Computed values

Compound  Space group  Method  Result
Ca2PtIn8  P4/mmm  r2SCAN  unscreened plasma energy of free electrons 5.22 eV; least unscreened plasma energy over polarisations 4.38 eV; lowest plasmon 11.60 eV; plasmonic quality −ε1/ε2 at 633 nm 0.91; sunlight absorbed by an opaque piece 25 %; daylight through a 10 nm film 19 %
Ti3Co4Ga  R-3m  r2SCAN  unscreened plasma energy of free electrons 2.47 eV; least unscreened plasma energy over polarisations 2.35 eV; lowest plasmon 16.02 eV; sunlight absorbed by an opaque piece 48 %; daylight through a 10 nm film 14 %; width of hyperbolic range 0.00 eV
Nb4MoSn2Si  I4/mcm  r2SCAN  unscreened plasma energy of free electrons 2.98 eV; least unscreened plasma energy over polarisations 2.67 eV; lowest plasmon 19.43 eV; sunlight absorbed by an opaque piece 41 %; daylight through a 10 nm film 20 %; width of hyperbolic range 0.00 eV
CuZr4S8  F-43m  r2SCAN  unscreened plasma energy of free electrons 2.38 eV; lowest plasmon 0.78 eV; width of clear window above plasmon 0.32 eV; sunlight absorbed by an opaque piece 70 %; daylight through a 10 nm film 40 %; mean interband ε2 from 800 to 2500 nm 1.1
Ba2AgZn4Ga3  P-4m2  r2SCAN  unscreened plasma energy of free electrons 4.19 eV; least unscreened plasma energy over polarisations 3.20 eV; lowest plasmon 10.84 eV; plasmonic quality −ε1/ε2 at 633 nm 0.29; sunlight absorbed by an opaque piece 37 %; daylight through a 10 nm film 25 %
Ca2IrGa3  P63/mmc  r2SCAN  unscreened plasma energy of free electrons 3.67 eV; least unscreened plasma energy over polarisations 3.42 eV; lowest plasmon 14.23 eV; sunlight absorbed by an opaque piece 47 %; daylight through a 10 nm film 23 %; width of hyperbolic range 0.00 eV
Ti3BBi  P6_3/mmc  r2SCAN  unscreened plasma energy of free electrons 2.02 eV; lowest plasmon 17.78 eV; sunlight absorbed by an opaque piece 46 %; daylight through a 10 nm film 34 %; width of hyperbolic range 0.00 eV; mean interband ε2 from 800 to 2500 nm 42
TaAgAl2  P4/mmm  r2SCAN  unscreened plasma energy of free electrons 4.85 eV; least unscreened plasma energy over polarisations 4.65 eV; lowest plasmon 17.57 eV; sunlight absorbed by an opaque piece 49 %; daylight through a 10 nm film 28 %; width of hyperbolic range 0.00 eV